{"compound": "SnSiGe2", "space_group": "Pmn21", "system": "neutral Ge interstitial, 32-atom cell, from the pure elements", "method": "MACE-MPA-0 (machine-learned potential)", "energy of formation [eV]": 2.18}
{"compound": "zinc-blende aluminum nitride", "method": "PET-OMat-S+D3(BJ) (machine-learned potential)", "bulk modulus [GPa]": 198, "measured": "AlN (wurtzite, P63mc): bulk modulus = 208 GPa"}
{"compound": "hafnium silicate (HfSiO4)", "space_group": "F-43m", "system": "(110) surface, 5.8 Å film", "method": "PBEsol", "valence band maximum below the vacuum level [eV]": 7.75}
{"compound": "PtPd", "system": "(100) film, about 9 Å thick ({111} on the underlying cubic axes)", "method": "PBE", "E_vac − EF [eV]": 5.50}
{"compound": "ordered TiGe0.5Si1.5", "space_group": "C2221", "system": "substitutional Al on the Ge site (AlGe), 1 in 4", "method": "PBEsol", "lattice parameter along the a axis [Å]": 8.269, "b-axis lattice constant [Å]": 8.582, "c lattice constant [Å]": 4.819, "⟨d⟩ from the doped site to its 14 NNs [Å]": 2.839, "volume change per atom [%]": 0.314}
{"compound": "fcc gold(001)", "system": "10.4 Å film", "method": "r2SCAN", "D(E) averaged from about 0.2 eV below to about 0.2 eV above EF [states/eV per atom]": 0.282}
{"compound": "zirconium iron telluride (Zr6FeTe2)", "space_group": "P-62m", "method": "LDA", "D(E) averaged from about 0.4 eV below to about 0.4 eV above EF [states/eV per atom]": 0.847}
{"compound": "Sb4S3Te3", "space_group": "P21/m", "method": "MACE-MPA-0+D3(BJ) (machine-learned potential)", "bulk modulus [GPa]": 24}
{"compound": "alpha-GeTe", "space_group": "R3m", "system": "(11-20) surface, 12.5 Å film", "method": "PBE", "remark": "doubtful: it includes the strain energy of another functional's geometry", "surface energy σ [J m⁻²]": 0.18}
{"compound": "ordered Li3Cd0.5Zn0.5", "space_group": "R-3m", "system": "substitutional Au on the Li site (AuLi) (next to 1 Cd, 10 Li and 3 Zn), 1 in 24", "method": "PBEsol", "substitutional energy [eV]": -1.28}
{"compound": "PtSeTe(11-20)", "space_group": "P3m1", "system": "7.8 Å film", "method": "optB88-vdW", "surface energy σ [J m⁻²]": 1.01}
{"compound": "Ni3AgIn8", "space_group": "P422", "method": "PBEsol", "calculated electronic band gap [eV]": 0.00}
{"compound": "Pt-Cu-Al compound PtCuAl3", "space_group": "P3m1", "system": "neutral Cu on the Al site (CuAl) (next to 6 Al, 3 Cu and 2 Pt), 30-atom cell", "method": "PBEsol", "D(E) averaged from about 0.4 eV below to about 0.4 eV above EF [states/eV per atom]": 0.207}
{"compound": "ordered Ge0.5Si0.5O2", "space_group": "P-421m", "system": "neutral Si vacancy (VSi), 24-atom cell, from the pure elements", "method": "r2SCAN", "remark": "doubtful: it includes the strain energy of another functional's geometry", "energy of formation [eV]": 15.21}
{"compound": "YInN2", "space_group": "P4/mmm", "method": "vdW-DF-cx", "remark": "doubtful", "D(E) averaged from about 0.2 eV below to about 0.2 eV above EF [states/eV per atom]": 0.042}
{"compound": "tetragonal diplatinum silicide(100)", "system": "9.8 Å film", "method": "PBE", "surface energy σ [J m⁻²]": 1.59}